Computed values

r2SCAN+rVV10 run on MgCp2 adsorbed on bare Ru(0001), undissociated, 0.99 molecules/nm² (remark: partly dissociated, with a bond stretched by over 18%) finished: minimum Mg-Ru distance between adsorbate Mg and surface Ru = 2.59 Å, minimum C-Ru distance between adsorbate C and surface Ru = 2.29 Å, minimum H-Ru distance between adsorbate H and surface Ru = 1.87 Å, largest change in magnesium-carbon bond length on adsorption = 1.282 Å, largest change in carbon-hydrogen bond length on adsorption = 0.071 Å, largest C-C bond length change, adsorbed minus free molecule = 0.037 Å